We ran r²SCAN on W→Ir substitution (W in place of Ir) at the Σ3 (112)[1-10] symmetric tilt GB in CsCl-structure IrAl (one solute atom per 0.88 nm²) (remark: not checked against measurements) and found that its energy change on moving the solute from a substitutional site in bulk IrAl to the most stable segregation site is -0.13 eV.
We ran GGA-PBEsol on S on the Ir site at the coincidence interface between IrAl(110) and O-terminated α-quartz SiO₂(0001) (one solute atom per 1.27 nm², matched at 10:6 surface cells, rotated by 0°, SiO2 strained by 1.4% and -0.6%) (remark: not checked against measurements; an idealized interface, with no sites tried inside the SiO2; the partner has distorted; the solute relaxes over 1 Å off that site) and found that its energy change on moving the solute from a substitutional site in bulk IrAl to the most stable segregation site is -4.04 eV.